DFT results

crystal, space group, system, method, remark, metastable (+2/+1) CTL above the VBM [eV], metastable (+2/+1) CTL below the CBM [eV]
hexagonal lanthana, P-3m1, nitrogen-on-oxygen substitution, HSE06, the host may rearrange around N_O(+2), 2.08, 3.22